Computed values

Within r2SCAN, Cu₂NiSe₂ (Ibam) is found to have a 3d-projected electron count per Cu site in the occupied bands of 9.7, an E_F-referenced center of mass of the occupied Cu 3d partial DOS of -2.63 eV, a 3d-projected electron count per Ni site in the occupied bands of 8.8, an E_F-referenced center of mass of the occupied Ni 3d partial DOS of -2.21 eV, a 4p-projected electron count per Se site in the occupied bands of 4.7 and an E_F-referenced center of mass of the occupied Se 4p partial DOS of -4.46 eV.